DFT results

formula	space group	system	method	remark	electron affinity χ [eV]
LiAuS2	C2/m	(100) surface, 13.4 Å film	SCAN	-	5.4
Sc3BiS6(010)	P2_1/m	5.6 Å thick film	GGA-PBEsol	-	4.5
thortveitite-type Ca2As2O7	C2/m	(110) surface, 11.1 Å film	PBEsol+D3(BJ)	doubtful: the cells may differ in a second way, such as a distortion that only some of them made, so their differences needn't come from the stated change	2.7
SrScCuSeTe2(110)	Cmcm	11.9 Å thick film	optB86b-vdW	-	4.0
ThOHCl	R-3m	sheet, 2 layers	TM	-	3.9
Pb5STe4(110)	C2/m	8.5 Å thick film	GAM	-	3.6
Fr2Na3Br5(010)	C2/m	9.3 Å thick film	GGA-PBEsol	-	2.2
SrCaZnAs2	Cmc21	(010) surface, 8.2 Å film	GGA-PBEsol	-	2.1